Ba$_2$SrYSe$_4$ (P2/m)
functional: r2SCAN+rVV10
number of 5p electrons per barium atom in filled states: 6.0
Ba 5p-band center vs. E$_F$ (occupied states): -14.54 eV
number of 4d electrons per yttrium atom in filled states: 1.9
number of 4p electrons per selenium atom in filled states: 5.2
Se 4p-band center vs. E$_F$ (occupied states): -4.02 eV

Ba$_3$YInS$_6$ (R-3c)
functional: r2SCAN+rVV10
number of 3p electrons per sulfur atom in filled states: 5.1
mean energy of the filled sulfur 3p states measured from the valence band edge: -1.41 eV

LaY$_2$Pd (Pnma)
functional: r2SCAN
number of 5d electrons per lanthanum atom in filled states: 2.3
La 5d-band center vs. E$_F$ (occupied states): -1.36 eV
number of 4f electrons per lanthanum atom in filled states: 0.1
La 4f-band center vs. E$_F$ (occupied states): -1.53 eV
number of 4d electrons per yttrium atom in filled states: 1.9
Y 4d-band center vs. E$_F$ (occupied states): -1.28 eV

TaRhCu2 (I-4m2)
functional: r2SCAN
number of 5d electrons per tantalum atom in filled states: 4.1
Ta 5d-band center vs. E$_F$ (occupied states): -3.35 eV
number of 4d electrons per rhodium atom in filled states: 8.3
Rh 4d-band center vs. E$_F$ (occupied states): -3.46 eV
number of 3d electrons per copper atom in filled states: 9.6
Cu 3d-band center vs. E$_F$ (occupied states): -3.84 eV

Nb3SiB (Cmcm)
functional: r2SCAN
number of 4d electrons per niobium atom in filled states: 4.2
Nb 4d-band center vs. E$_F$ (occupied states): -2.55 eV
number of 3p electrons per silicon atom in filled states: 2.8
Si 3p-band center vs. E$_F$ (occupied states): -3.37 eV
number of 2p electrons per boron atom in filled states: 2.4
B 2p-band center vs. E$_F$ (occupied states): -3.03 eV

Ce$_5$Cu$_{19}$P$_{12}$ (P31m)
functional: r2SCAN
number of 5d electrons per cerium atom in filled states: 2.4
number of 4f electrons per cerium atom in filled states: 1.2
Ce 4f-band center vs. E$_F$ (occupied states): -0.39 eV
number of 3d electrons per copper atom in filled states: 9.7
Cu 3d-band center vs. E$_F$ (occupied states): -3.46 eV
number of 3p electrons per phosphorus atom in filled states: 4.1

C$_{24}$H$_{34}$CoN$_2$O$_{10}$ (P-1)
functional: r2SCAN+rVV10
number of 2p electrons per nitrogen atom in filled states: 3.2
mean energy of the filled nitrogen 2p states measured from the valence band edge: -4.96 eV
number of 1s electrons per hydrogen atom in filled states: 0.6
mean energy of the filled hydrogen 1s states measured from the valence band edge: -6.22 eV
number of 3d electrons per cobalt atom in filled states: 7.2
mean energy of the filled cobalt 3d states measured from the valence band edge: -1.68 eV

TaVCoPt (Pmmm)
functional: r2SCAN
number of 5d electrons per tantalum atom in filled states: 4.1
Ta 5d-band center vs. E$_F$ (occupied states): -2.93 eV
number of 3d electrons per vanadium atom in filled states: 3.9
V 3d-band center vs. E$_F$ (occupied states): -1.93 eV
number of 3d electrons per cobalt atom in filled states: 7.8
Co 3d-band center vs. E$_F$ (occupied states): -2.16 eV

VMnGa (P63/mmc)
functional: r2SCAN
number of 4p electrons per gallium atom in filled states: 2.8
Ga 4p-band center vs. E$_F$ (occupied states): -3.28 eV

PdCu$_5$Zn$_4$ (C2/m)
functional: r2SCAN
number of 4d electrons per palladium atom in filled states: 9.6
Pd 4d-band center vs. E$_F$ (occupied states): -3.48 eV
number of 3d electrons per copper atom in filled states: 9.8
Cu 3d-band center vs. E$_F$ (occupied states): -3.23 eV
number of 3d electrons per zinc atom in filled states: 10
Zn 3d-band center vs. E$_F$ (occupied states): -7.73 eV

Ir$_3$PtGe$_4$ (Pm)
functional: r2SCAN
number of 5d electrons per iridium atom in filled states: 8.1
Ir 5d-band center vs. E$_F$ (occupied states): -2.95 eV
number of 5d electrons per platinum atom in filled states: 8.9
Pt 5d-band center vs. E$_F$ (occupied states): -3.89 eV
number of 4s electrons per germanium atom in filled states: 1.4
Ge 4s-band center vs. E$_F$ (occupied states): -9.30 eV

Pd3Zn2In2 (C2/m)
functional: r2SCAN
number of 4d electrons per palladium atom in filled states: 9.4
Pd 4d-band center vs. E$_F$ (occupied states): -3.31 eV
number of 3d electrons per zinc atom in filled states: 10
Zn 3d-band center vs. E$_F$ (occupied states): -7.56 eV
number of 5s electrons per indium atom in filled states: 1.2
In 5s-band center vs. E$_F$ (occupied states): -6.29 eV

Ag$_2$Zn$_3$Ga (P-1)
functional: r2SCAN
number of 4p electrons per gallium atom in filled states: 3.2
Ga 4p-band center vs. E$_F$ (occupied states): -3.85 eV

ZnMnIrO$_6$ (P-31c)
functional: r2SCAN+U
number of 2p electrons per oxygen atom in filled states: 4.9
mean energy of the filled oxygen 2p states measured from the valence band edge: -3.53 eV

Hf$_2$Rh$_2$Ag (P4/mbm)
functional: r2SCAN
number of 5d electrons per hafnium atom in filled states: 2.9
Hf 5d-band center vs. E$_F$ (occupied states): -2.81 eV
number of 4d electrons per rhodium atom in filled states: 8.3
Rh 4d-band center vs. E$_F$ (occupied states): -3.02 eV
number of 4d electrons per silver atom in filled states: 9.8
Ag 4d-band center vs. E$_F$ (occupied states): -4.97 eV

CsRb$_2$Sb$_2$Cl$_9$ (P-3m1)
functional: r2SCAN+rVV10
number of 5p electrons per antimony atom in filled states: 2.0
number of 3p electrons per chlorine atom in filled states: 5.5
mean energy of the filled chlorine 3p states measured from the valence band edge: -3.12 eV

C17H11N5O2 (P-1)
functional: r2SCAN+rVV10
number of 2p electrons per nitrogen atom in filled states: 2.8
mean energy of the filled nitrogen 2p states measured from the valence band edge: -4.92 eV

C$_{14}$H$_{13}$Cl$_2$NO$_2$S (P-1)
functional: r2SCAN+rVV10
number of 2p electrons per carbon atom in filled states: 2.8
mean energy of the filled carbon 2p states measured from the valence band edge: -4.57 eV
number of 1s electrons per hydrogen atom in filled states: 0.6
mean energy of the filled hydrogen 1s states measured from the valence band edge: -5.24 eV
number of 2p electrons per oxygen atom in filled states: 4.8
mean energy of the filled oxygen 2p states measured from the valence band edge: -3.60 eV

NaEu$_2$AlP$_3$ (C2/m)
functional: r2SCAN
number of 5d electrons per europium atom in filled states: 1.5
number of 4f electrons per europium atom in filled states: 6.9
Eu 4f-band center vs. E$_F$ (occupied states): -0.29 eV
number of 3p electrons per aluminum atom in filled states: 1.8
number of 3p electrons per phosphorus atom in filled states: 4.0
P 3p-band center vs. E$_F$ (occupied states): -3.07 eV

Tb$_2$FeSi$_2$ (C2/m)
functional: r2SCAN
number of 5d electrons per terbium atom in filled states: 2.2
Tb 5d-band center vs. E$_F$ (occupied states): -2.34 eV
number of 3d electrons per iron atom in filled states: 6.8
Fe 3d-band center vs. E$_F$ (occupied states): -2.48 eV
number of 3p electrons per silicon atom in filled states: 3.1
Si 3p-band center vs. E$_F$ (occupied states): -2.80 eV

CaPdN (P4$_2$/mmc)
functional: r2SCAN
number of 4d electrons per palladium atom in filled states: 8.9
Pd 4d-band center vs. E$_F$ (occupied states): -3.49 eV
number of 2p electrons per nitrogen atom in filled states: 4.4
N 2p-band center vs. E$_F$ (occupied states): -3.83 eV

Ce$_8$C$_4$O$_3$ (C2/m)
functional: r2SCAN
number of 5d electrons per cerium atom in filled states: 2.0
Ce 5d-band center vs. E$_F$ (occupied states): -2.54 eV
number of 4f electrons per cerium atom in filled states: 1.0
Ce 4f-band center vs. E$_F$ (occupied states): -0.69 eV
number of 2p electrons per carbon atom in filled states: 3.0
C 2p-band center vs. E$_F$ (occupied states): -1.84 eV

HfTa(PO$_4$)$_3$ (R3c)
functional: r2SCAN
number of 2p electrons per oxygen atom in filled states: 5.0
mean energy of the filled oxygen 2p states measured from the valence band edge: -2.83 eV

Hf$_2$Fe$_5$AlB$_2$ (P4/mbm)
functional: r2SCAN
number of 2p electrons per boron atom in filled states: 2.7
B 2p-band center vs. E$_F$ (occupied states): -4.07 eV